Ba3Sn2O7 (P2/m), Na_Ba center (8-fold site), 1 out of 6 / DFT (r2SCAN) / net spin moment of the cell 1 μB / largest spin moment on one atom 0.276 μB
hexagonal perovskite Ba5Nb4O15, Pd_Nb center (3-fold site), 1 out of 4 / DFT (LDA) / net spin moment of the cell 1 μB / largest spin moment on one atom 0.248 μB
Zr6S3Se8Cl, sheet, middle pair / mTASK (remark: doubtful) / net spin moment of the cell 0.006 μB
MgHgZnS3 (P3m1), Bi_Hg center (site 2 of 2), 1 out of 8 / DFT (r2SCAN) (remark: doubtful: the moment doesn't fit the electron count, so bands are partly filled on this k-mesh) / net spin moment of the cell 0.697 μB / largest spin moment on one atom 0.046 μB
Cs2Cd2SPo2 (C2/m), Vac_Cd^0 center, 28-atom simulation cell / DFT-PBEsol (remark: doubtful: the moment doesn't fit the electron count, so bands are partly filled on this k-mesh) / net spin moment of the cell 0.645 μB / largest spin moment on one atom 0.124 μB
langasite-type Ca3Al3Si2TaO14, Cd_Al center, 1 out of 9 / r2SCAN+rVV10 (remark: doubtful: the cell isn't fully relaxed) / net spin moment of the cell 1 μB / largest spin moment on one atom 0.230 μB
Sc3Co2Pd (P4/mmm), Zn_Co center, 1 out of 8 / hybrid DFT (HSE06) (remark: doubtful) / net spin moment of the cell 4.439 μB
C40 CrSi2 (P6222), Er substituting for Cr, 1 in 9 / DFT (r2SCAN) (remark: doubtful) / net spin moment of the cell 4.143 μB / largest spin moment on one atom 3.043 μB
wolframite-type InVO4 (P2/c), Ni substituting for In, 1 in 4 / r2SCAN+rVV10 / net spin moment of the cell 3 μB / largest spin moment on one atom 1.909 μB
In2MnTeO8 (Cmmm), Mg_In center, 1 out of 4 / BEEF-vdW / net spin moment of the cell 5 μB / largest spin moment on one atom 2.682 μB
CaAl2Te4 (Cccm), Bi substituting for Te (site 2 of 2), 1 in 16 / TASK / net spin moment of the cell 1 μB / largest spin moment on one atom 0.285 μB
TlBr2I (P63/mmc), Te substituting for I, 1 in 8 / hybrid DFT (HSE06) / net spin moment of the cell 1 μB / largest spin moment on one atom 0.614 μB
Sr2CN2ClBr (Cm), Ga_C center, 25% Ga-doped / DFT (r2SCAN) / net spin moment of the cell 1 μB / largest spin moment on one atom 0.481 μB
Hf3SnSSe7 (P3m1), Vac_Se^0 center (site 5 of 7), 36-atom simulation cell / r2SCAN+rVV10 (remark: doubtful: the moment doesn't fit the electron count, so bands are partly filled on this k-mesh) / net spin moment of the cell 1.546 μB / largest spin moment on one atom 0.243 μB
SrWO4 (C2/c), Sc_Sr center, 1 out of 4 / DFT-PBEsol (remark: doubtful: it relaxed to a cell whose proportions differ from the given one's by over 8%) / net spin moment of the cell 0.655 μB / largest spin moment on one atom 0.124 μB
ordered ZnS0.25Se0.25Te0.5 (Pmm2), Te_Zn^0 center (next to 2 Se and 2 Te), 32-atom simulation cell / r2SCAN+D4 / net spin moment of the cell 2 μB / largest spin moment on one atom 0.630 μB